Compound & Case & Theory & Remark & EV-referenced ε(+3/+2) of bixbyite In2O3 [eV] \\
\hline
an O vacancy with added N near the interface of amorphous Al2O3 on bixbyite In2O3(001) & 1.9 Å into the amorphous Al2O3 from interface 1 & HSE06 & one site in one model; this method missed its lab check & 1.04 \\